Computed values

With r2SCAN+rVV10, we obtain for SiH3(NMe2) adsorbed on Si(111), with one CH3 on each top Si atom (coverage 0.87 per nm², intact) a deformation energy of the surface of 0.00 eV, a ΔE_def of the adsorbate of 0.00 eV, an interaction energy between the deformed adsorbate and the deformed surface of -0.36 eV and an E_ads,nl (nonlocal dispersion part of the adsorption energy) of -0.24 eV.